Computed values

Task: estimate the r²SCAN result for ordered SnSe$_{0.75}$S$_{0.25}$ in Pm-3m (remark: doubtful: it includes the strain energy of another functional's geometry).
Answer: mixing energy relative to SnSe and SnS in the Fm-3m structure 9.865 meV/atom